Calculated properties

Calculations on the gas-phase dissociative electron attachment e⁻ + SiH2(NEtMe) → SiH(NEtMe) + H⁻ with PBE0-D3(BJ)//ωB97X-D3(BJ) (remark: not checked against measurements) yield a thermodynamic threshold (T = 0 K) of 1.64 eV.

With PBE0-D3(BJ)//ωB97X-D3(BJ), we obtain for the gas-phase ion-pair formation e⁻ + NHEt → CH2=NH⁺ + CH3⁻ + e⁻ (parent molecule: ethylaminyl radical) (remark: not checked against measurements) a thermodynamic threshold (T = 0 K) of 10.84 eV.

Calculations on the gas-phase dissociative ionization e⁻ + ZnCl(Me-amd) → Zn(Me-amd)⁺ + Cl + 2 e⁻ (Me-amd: N,N'-dimethylacetamidinato) with B2GP-PLYP-D3(BJ)//ωB97X-D3(BJ) (remark: not checked against measurements) yield a thermodynamic threshold (T = 0 K) of 11.13 eV.

With r2SCAN-D4//ωB97X-D3(BJ), we obtain for the gas-phase dissociative electron attachment e⁻ + Si(GeH3)(OMe)3 → Si(OMe)3 + GeH3⁻ (remark: not checked against measurements) a thermodynamic threshold (T = 0 K) of 1.50 eV.